First-principles data

Formula & Case & Functional & Remark & Kinetic energy of the atoms that stay (at the run's end, after 541 fs) [eV] & Gain in potential energy (at the run's end, after 541 fs) [eV] & Energy carried off by the damping that stands for the surrounding solid (at the run's end, after 541 fs) [eV] \\
\hline
(2×1)-reconstructed silicon (100) surface with one hydrogen atom bonded to each dimer atom & one impact of a neutral 50 eV Ar atom, perpendicular impact 0.1 Å from the middle of the biggest gap between the top atoms, trajectory 1.91 Å from Si 1.2 Å under the top and 0.15 Å from Si 2.5 Å under the top, substrate T = 0 K & r²SCAN molecular dynamics & the slab is thin for this impact; one trajectory, not a mean & 2.72 & 13.18 & 10.86 \\